interstitial O near the interface of SiO2 on Si(110) (3.2 Å into the amorphous SiO2 from interface 1, bonded to 2 Si at charge 0, bonded to 1 H + 1 Si at charge -2) was studied in HSE06 (remark: one site in one model; one charge is only metastable; its rebonding leaves an atom further out short of a bond; the defect moves or rebonds away from this site; not converged with the cell's size; this method missed its lab check), where its transition level above valence band of amorphous SiO2 (-1/-2) equals 4.78 eV and its transition level below conduction band of amorphous SiO2 (-1/-2) equals 2.69 eV.
Within HSE06, the O interstitial near the SiO$_2$/4H-SiC(11$\bar{2}$0) interface (0.6 Å into the amorphous SiO2 from interface 1, bonded to 2 Si at charge +2, bonded to 2 Si at charge -2) (remark: one site in one model; a metastable level; the defect moves or rebonds away from this site; this method missed its lab check) is found to have a transition level above valence band of amorphous SiO2 (+1/0) of 3.22 eV and a transition level below conduction band of amorphous SiO2 (+1/0) of 4.25 eV.
Within HSE06, a Si vacancy near the interface of SiO2 on relaxed Si0.5Ge0.5(001) (1.8 Å into the Si0.5Ge0.5 from interface 2, at a site bonded to 1 Ge + 1 O + 2 Si) (remark: one site in one model; not converged with the cell's size; this method missed its lab check) is found to have a transition level above valence band of amorphous SiO2 (-1/-2) of 4.95 eV and a transition level below conduction band of amorphous SiO2 (-1/-2) of 2.52 eV.
Within HSE06, interstitial O near the SiO$_2$/GaN interfaces on both polar faces (0.8 Å into the amorphous SiO2 from interface 1, the Ga face, (0001), of GaN against SiO2, bonded to 2 Ga + 1 Si at charge +1, bonded to 1 Ga + 1 Si at charge -2) (remark: one site in one model; the defect moves or rebonds away from this site; this method missed its lab check) is found to have a transition level above valence band of amorphous SiO2 (0/-2) of 3.10 eV and a transition level below conduction band of amorphous SiO2 (0/-2) of 4.38 eV.